First-principles data

With r2SCAN, we obtain for Au3 Rh1 Sn6 (space group #14) a ρλ along the worst axis of 24.5 ×10⁻¹⁶ Ω m².

Calculations on C1 N1 Ti6 Zn2 (space group #225) with r2SCAN (remark: metallic, and in good metals electrons carry most of the heat) yield a ratio of bulk modulus to shear modulus of 1.50, a longitudinal sound velocity of 7.72 km s⁻¹, a transverse acoustic velocity of 4.58 km s⁻¹, an average acoustic velocity of 5.07 km s⁻¹, a T_Debye of 627 K and a minimum lattice thermal conductivity κ_min of 1.6 W/mK.

With r2SCAN+rVV10, we obtain for C3H7ClOSn (space group #14) a C 2p orbital occupancy per atom of 3.0, a C 2p-band center vs. VBM (occupied states) of -4.80 eV, an O 2p orbital occupancy per atom of 4.8, an O 2p-band center vs. VBM (occupied states) of -3.93 eV, a Cl 3p orbital occupancy per atom of 5.5 and a Cl 3p-band center vs. VBM (occupied states) of -2.29 eV.

With r2SCAN, we obtain for Al1 Ga1 O1 Y4 (space group #63) a DOS(EF) of 0.29 per eV per atom.

With HSE06, we obtain for Cs1 H2 (space group #12) a calculated direct band gap of 3.59 eV and a calculated Eg (with SOC) of 3.52 eV.

Calculations on CaBi6O4(PO4)4 (space group P-1) with r2SCAN yield a ratio of bulk modulus to shear modulus of 1.71, a longitudinal sound velocity of 4.24 km s⁻¹, a transverse acoustic velocity of 2.43 km s⁻¹, an average acoustic velocity of 2.70 km s⁻¹, a T_Debye of 337 K and a minimum lattice thermal conductivity κ_min of 0.89 W/mK.

Calculations on PbTiTaO6 (space group P-31c) with HSE06 yield a calculated Eg of 0.00 eV.

Calculations on Am1 Br6 Cs2 K1 (space group #225) with r2SCAN+rVV10 yield a formation enthalpy of -1.96 eV per atom.

Calculations on K2 Li1 Se4 V1 (space group #70) with r2SCAN+rVV10 shifted to the HSE06 gap yield a na(589 nm) of 3.26, a refractive index along the b axis at 589 nm of 2.70 and a nc(589 nm) of 2.59.

With r2SCAN+rVV10, we obtain for Pb3 Sn1 Te4 (space group #31) a me* (DOS) of 1.5 mₑ, an electron effective density of states (Nc) at 300 K of 4.8e+19 cm^-3, an energy difference between the first and second conduction bands of 0.00 eV, a mh of 0.40 mₑ, a hole DOS effective mass of 1.4 mₑ and an effective valence band density of states (300 K) of 4.1e+19 cm^-3.

Calculations on RhPd14Ga (space group Amm2) with r2SCAN yield an avg. Bader vol. (Rh) of 15.1 Å3, an avg. Bader vol. (Pd) of 15.0 Å3 and an avg. Bader vol. (Ga) of 11.7 Å3.

Calculations on MgZr2Pd3 (space group P-3m1) with r2SCAN yield a DOS(EF) of 0.74 per eV per atom.

Calculations on K4 Mo4 O16 Th1 (space group #88) with r2SCAN + SOC yield a spin-orbit-induced spin splitting in the valence band of 0.00 meV, a k-linear spin-splitting coefficient of the valence band of 0.00 eV Å, a conduction band spin-splitting energy of 0.00 meV and a SOC-induced spin-splitting parameter α (conduction band) of 0.00 eV Å.

With r2SCAN, we obtain for Hf1 Si1 W1 (space group #62) a ρλ along the worst axis of 28.2 ×10⁻¹⁶ Ω m².

Calculations on La3 Mo1 O6 (space group #148) with r2SCAN+U shifted to the HSE06 gap yield a zero-frequency electronic refractive index of 2.11, an ε_inf of 4.46, a refractive index n (λ = 589 nm) of 2.18, a Δn(λ → ∞) of 0.031, a Δn(589 nm) of 0.037 and an Abbe number Vd of 20.

Calculations on Ba3In2OsO9 (space group Immm) with r2SCAN yield a total magnetic moment per atom of 0.13 μ_B/atom.